{"compound": "Mn-substituted polar orthorhombic HfO₂ with Mn on 3.12% of cation sites and 1.56% of the O sites vacant to compensate it", "system": "all stresses relaxed to zero, one SQS model Hf₃₁MnO₆₃, homogeneous (not domain-wall) switching with polar and spacer layers swapped", "method": "HSE06 on r²SCAN+rVV10 geometries", "remark": "not checked against measurements; may be too low, as this method's own top may lie elsewhere; another path to the same state is lower", "switching barrier Eb [meV per formula unit]": 58.1}
{"compound": "free-standing 1T-SnS₂ monolayer with Zn at the Sn site", "method": "dielectric-dependent range-separated hybrid r²SCAN", "remark": "such values missed their lab check", "transition level (0/2−) above Ev [eV]": 2.40, "transition level (0/2−) below Ec [eV]": 1.19, "vacuum-referenced (0/-2) charge transition level [eV]": -5.63}
{"compound": "Cl-covered Si(111)", "system": "reaction SiH4(g) + Cl* → H* + SiH3Cl(g) (exchange with a surface group; the two bonds swap partners) at a surface Si atom, 1.15 nm² cell", "method": "HSE06-D3(BJ)//r²SCAN+rVV10 with a ωB97M-V cluster correction", "remark": "not checked against measurements", "E_ads of the unreacted molecule (negative = bound) [eV]": -0.16, "overall reaction energy, from separated reactants to separated products [eV]": -0.01, "ΔE_rxn from the separated reactants to the adsorbed products, prior to desorption [eV]": -0.29, "energy of desorption of the gaseous product [eV]": 0.28}
{"compound": "oxygen–yttrium neutral-atom pair in isolation", "system": "state: lowest found, energy reference: free atoms", "method": "scalar-relativistic PBE0", "remark": "not checked against measurements", "energy relative to the separated atoms at R = 0.45 Å [eV]": 882.7, "energy relative to the separated atoms at R = 0.5 Å [eV]": 657.3, "energy relative to the separated atoms at R = 0.6 Å [eV]": 380.3, "energy relative to the separated atoms at R = 0.7 Å [eV]": 220.1, "energy relative to the separated atoms at R = 0.8 Å [eV]": 125.2, "energy relative to the separated atoms at R = 0.9 Å [eV]": 70.00}
{"compound": "cubic Ag₂ScAl", "space_group": "Fm3̄m, no. 225", "method": "r²SCAN with spin–orbit coupling", "remark": "not checked against measurements", "SF, summed over both spins [Å⁻²]": 21.6, "mean Fermi velocity vF [×10⁵ m/s]": 6.75, "electronic density of states at the Fermi energy, N(EF) [states/(eV atom)]": 0.389}
{"compound": "the reaction AlH2(acac)* → AlH2* + acac* on Cu(111)", "system": "acac: acetylacetonate", "method": "r²SCAN+rVV10//rev-vdW-DF2", "remark": "the same calculation in rev-vdW-DF2 missed its lab check; only an estimate, as no saddle converged; further bonds break past the saddle", "Ea from the adsorbed reactant [eV]": 1.93, "ETS − E(gas-phase reactant) [eV]": 0.03}
{"compound": "HfO₂(1̄11) (monoclinic, clean surface)", "system": "one impact of a neutral 25 eV H atom, incident along the normal, aimed at a point 0.1 Å from the highest Hf atom, on a line that passes 1.69 Å from O at the top and 0.10 Å from Hf 0.9 Å below the top, slab at 0 K, depths below the host's highest atom, negative above it", "method": "r²SCAN molecular dynamics", "remark": "one trajectory, not a mean", "projectile depth after 0.1 fs [Å]": -2.81, "projectile depth after 1 fs [Å]": -2.18, "projectile depth after 1.9 fs [Å]": -1.55, "projectile depth after 2.9 fs [Å]": -0.92, "projectile depth after 3.8 fs [Å]": -0.30, "projectile depth after 4.7 fs [Å]": 0.07}
{"compound": "cubic columbium carbide (NbC)", "space_group": "Fm3̄m, no. 225", "system": "Hᵢ, energetically preferred site, H with 1 neighboring C", "method": "r2SCAN", "smallest ħω of the three localized H modes in a rigid host lattice [meV]": 134, "H vibrational energy ħω (middle of three modes, frozen host lattice) [meV]": 134, "vibrational quantum hν of H in a rigid host (stiffest of three modes) [meV]": 306}
{"compound": "5-atom Mo nucleus on a Ru(0001) substrate", "system": "unreacted with the surface", "method": "PBEsol", "remark": "the same calculation in r2SCAN+rVV10 missed its lab check", "energy of the heaped or upright form less the flat-lying form [eV]": 1.33}
{"compound": "low-density amorphous InGaZnO₄ (5.24 g/cm³)", "system": "O atom (bonded to 2 Ga and 1 Zn; 2.64 Å from the defect) at interstitial H (charge -1; as a hydroxyl; nearest metals Zn at 2.5 Å, Ga at 2.7 Å, In at 2.9 Å, Ga at 3.3 Å and Ga at 3.6 Å)", "method": "LAK on r²SCAN geometries", "remark": "such values missed their lab check; a learned potential made the glass; metals trap two of the electrons, and in HSE06 such forms are almost never as stable as charge +1; includes a lasting rearrangement of the glass", "¹⁷O quadrupole coupling constant (C_Q) [MHz]": 3.48}
{"compound": "second transition state in the aqueous cleavage of the Si-H bond of Si(SiH3)3-H (a cluster model of silicon) by OH⁻ with N(CH3)4⁺", "system": "3 further explicit waters, etchant at 1 mol/L, its parts already together, associative path; at this point: Si-H breaks", "method": "ωB97M-V/SMD//B3LYP-D4", "Si(central)–H(leaving) Wiberg index": 0.15, "IAO atomic charge at the Si centre [e]": 0.51, "IAO partial charge of the leaving hydrogen atom [e]": -0.45}
{"compound": "Si(001)-2×1 with H background coverage around the reaction site and one C surface atom at the nearest like site not bonded to that site", "system": "reaction SiH2Cl2(g) → SiH2Cl* + Cl* (dissociative adsorption) at the two atoms of one dimer (bare Si and bare Si), surface supercell of 2.36 nm²", "method": "transition-state theory on rev-vdW-DF2//r²SCAN+rVV10", "remark": "r2SCAN+rVV10 missed its lab check on barriers", "log10 k (s⁻¹) for barrier crossing from the adsorbed state, 800 °C": 11.0, "log10 k (s⁻¹) for barrier crossing from the adsorbed state, 1000 °C": 11.1}
{"compound": "single Mg atom on unsupported monolayer hexagonal BN with a six-atom ring hole passivated by 6 H, one per rim atom", "system": "at its final position after adsorption", "method": "r²SCAN+rVV10", "remark": "this method missed its lab check", "absolute out-of-plane displacement from the sheet mid-plane [Å]": 2.99}
{"compound": "gas-phase dissociative electron attachment e⁻ + SnMe(OMe)2 → Sn(OMe)2⁻ + CH3", "method": "B2GP-PLYP-D3(BJ)//ωB97X-D3(BJ)", "remark": "not checked against measurements", "Eth (thermochemical, 0 K) [eV]": 0.04}
{"compound": "the gas-phase dissociative electron attachment e⁻ + InH2(OH) → InH(OH) + H⁻", "method": "CCSD(T)//ωB97X-D3(BJ)", "remark": "not checked against measurements", "Eth (thermochemical, 0 K) [eV]": 2.23}
{"compound": "gas-phase ion-pair process e⁻ + Bi(SH)₃ → Bi(SH)₂⁺ + SH⁻ + e⁻", "method": "B2GP-PLYP-D3(BJ)//ωB97X-D3(BJ)", "remark": "not checked against measurements", "Eth (thermochemical, 0 K) [eV]": 7.36}